DFT results

Q: What does DFT-LDA give for Cs₆O₂ICl (P6̄m2, hexagonal)?
A: The enthalpy of formation is -1.80 eV per atom.

Q: What does MACE-MPA-0 (machine-learned potential) give for Si₃C₂Ge (I4̄m2, tetragonal) (remark: without LO-TO splitting)?
A: The highest-frequency Γ mode without LO–TO splitting is 685 1/cm.

Task: estimate the PET-MAD-S 1.6 (machine-learned potential) result for NbWSi₄ (C2/m, monoclinic).
Answer: lowest zone-center optical phonon frequency (negative if imaginary) 178.7 1/cm

Task: estimate the RPBE+D3 result for a 2D form of SnSeTe.
Answer: D(E) averaged from about 0.4 eV below to about 0.4 eV above E_F 0.270 states/eV per atom

Task: estimate the DFT (r2SCAN) result for a Bi-on-Se substitution (next to 2 Sn and 1 Zr) in ZrSnSe₄ (P2/m, monoclinic) (substituted fraction x = 1/16) (remark: doubtful: it includes the strain energy of another functional's geometry).
Answer: substitution energy E_sub 1.46 eV

Q: What does DFT (PBE) give for LuCoGa₅ (P4/mmm, tetragonal)?
A: The D(E) averaged from about 0.4 eV below to about 0.4 eV above E_F is 0.336 states/eV per atom.

Q: What does DFT (PBE) give for Hg₂ZnTeS₂ (Imm2, orthorhombic)?
A: The K_0 is 48 GPa.

Task: estimate the PBE+D3(BJ) result for a neutral Se-on-S antisite defect in Mo₂SSe₃ (P3m1, trigonal) (24-atom host supercell, chemical potentials taken from the elemental phases).
Answer: energy of formation 0.46 eV